{"formula": "Cd2Zn3Se3Te2", "sg": "R3m", "case": "+1% biaxial strain in the (11-20) plane, other dimensions held", "xc": "PET-OMat-S (machine-learned potential)", "energy relative to the unstrained structure [meV/atom]": 1.812, "average in-plane stress (σ_xx + σ_yy)/2 (tensile > 0) [GPa]": 0.998}